Simulation summary

formula  space group  case  theory  remark  result
L12 Ag3Mg  #221  -  PBEsol + Boltzmann transport with electron-phonon scattering  the same calculation in r2SCAN missed its lab check on Hall coefficients for a constant mean free path  ordinary weak-field Hall coefficient at 295 K (negative if electron-like) -0.406 ×10⁻¹⁰ m³/C; phonon-limited Hall mobility at 295 K 14 cm²/(V s)
amorphous In-Ga-Zn oxide (In:Ga:Zn = 3:1:2)  -  O atom (bonded to 2 In and 1 Ga; to 3 In and 1 Ga without the defect; 1.92 Å from the defect) at an O vacancy (charge +2; the missing O was bonded to 2 In, 1 Ga and 1 Zn; nearest metals In at 2.1 Å, In at 2.3 Å, Ga at 2.4 Å, Zn at 2.9 Å and Ga at 3.3 Å)  r2SCAN  such values missed their lab check; a learned potential made the glass; includes a lasting rearrangement of the glass  quadrupole coupling C_Q of ¹⁷O 4.06 MHz; field-gradient asymmetry η 0.59